First-principles data

Crystal  System  Functional  Remark  Energy change on adsorption of the intact molecule (negative if bound) [eV]
amorphous Si3N4 with 4.3 NH2 and 4.3 NH per nm²  (1,3-cyclohexadiene)(p-cymene)ruthenium adsorbed, 1.16 nm² cell  HSE06-D3(BJ)//r²SCAN+rVV10  not checked against measurements; one patch of a glass that a learned potential made; the slab has a lower form  -1.17
a-SiO2 slab with 4.1 surface OH per nm²  MoOCl4 adsorbed on a full inhibitor layer of butylphosphonic acid (bound by BuPO3H2 + OH* → PC4H10O3* + H2O; 3.4 per nm²), 1.45 nm² cell  rev-vdW-DF2//r²SCAN+rVV10  not checked against measurements; one patch of a glass that a learned potential made; the slab has a lower form  -0.68
bare W(110)  MoOCl4 adsorbed on a full inhibitor layer of aniline (bound by aniline → C6H6N* + ½ H2; 2.0 per nm²), less one molecule per cell,, 1.48 nm² cell  r²SCAN+rVV10  not checked against measurements  -6.93
Ru (0001), bare  (cyclopentadienyl)trimethoxohafnium adsorbed on a full inhibitor layer of bis(dimethylamino)dimethylsilane (bound by SiMe2(NMe2)2 → SiC6H17N2* + ½ H2; 1.9 per nm²), less one molecule per cell,, 1.57 nm² cell  rev-vdW-DF2//r²SCAN+rVV10  not checked against measurements  -1.34
Cu (111), bare  tricarbonyl(2,3-dimethylbutadiene)ruthenium adsorbed on a full inhibitor layer of acetylacetone (enol) (bound by Hacac → C5H7O2* + ½ H2; 2.7 per nm²), 1.48 nm² cell  rev-vdW-DF2//r²SCAN+rVV10  not checked against measurements; the inhibitors move aside, over an unknown barrier  -0.45
a-Al2O3 slab with 7.2 surface OH per nm²  tricarbonyl(trimethylenemethane)ruthenium adsorbed on a full inhibitor layer of (dimethylamino)trimethylsilane (bound by SiMe3(NMe2) + H* → SiC3H9* + C2H7N; 2.7 per nm²), less one molecule per cell,, 1.11 nm² cell  HSE06-D3(BJ)//r²SCAN+rVV10  not checked against measurements; one patch of a glass that a learned potential made; the slab has a lower form  -0.82
amorphous HfO2 with 6.7 OH per nm²  tetrakis(dimethylamido)hafnium adsorbed on a full inhibitor layer of (dimethylamino)trimethylsilane (bound by SiMe3(NMe2) + H* → SiC3H9* + C2H7N; 2.5 per nm²), 1.19 nm² cell  ωB97M-V//r²SCAN+rVV10  not checked against measurements; one patch of a glass that a learned potential made  -1.10
H/O/TiN(111) with a full O layer on the next-layer N sites and an H:O ratio of 1:3, H sitting on O  acetylacetone (enol) adsorbed, 0.93 nm² cell  optB88-vdW//r²SCAN+rVV10  not checked against measurements  -1.15
Mo (110), bare  MoO2Cl2 adsorbed on a full inhibitor layer of pivalic acid (bound by tBuCOOH → C5H9O* + O* + ½ H2; 2.6 per nm²), less one molecule per cell,, 1.54 nm² cell  rev-vdW-DF2//r²SCAN+rVV10  not checked against measurements  -3.79
a-TiO2 slab with 4.1 surface OH per nm²  tricarbonyl(trimethylenemethane)ruthenium adsorbed on a full inhibitor layer of pyridine (bound by pyridine + H* → C5H6N*; 1.4 per nm²), less one molecule per cell,, 1.46 nm² cell  ωB97M-V//r²SCAN+rVV10  not checked against measurements; one patch of a glass that a learned potential made  -0.69
native copper oxide modeled as Cu2O(100) with 5.6 bridging OH nm⁻²  H2O adsorbed on a full inhibitor layer of butanethiol (bound by BuSH + OH* → C4H9S* + H2O; 5.6 per nm²), 1.43 nm² cell  optB88-vdW//r²SCAN+rVV10  r2SCAN+rVV10 missed its lab check on layers' densities and losses  -0.16
hydroxylated monoclinic ZrO2(-111), with 4.5 bridging OH per nm²  MoCl5 adsorbed on a full inhibitor layer of trimethoxy(propyl)silane (bound by Si(nPr)(OMe)3 + H* → SiC5H13O2* + CH4O; 2.3 per nm²), 1.33 nm² cell  optB88-vdW//r²SCAN+rVV10  not checked against measurements; includes a rearrangement of the surface  -0.56
pristine C54-TiSi2(001)  HfCl4 adsorbed on a full inhibitor layer of (dimethylamino)trimethylsilane (bound by SiMe3(NMe2) → SiC3H9* + C2H6N*; 1.3 per nm²), less one molecule per cell,, 1.57 nm² cell  optB88-vdW//r²SCAN+rVV10  not checked against measurements; its electronic state is in doubt; the slab has a lower form  -3.67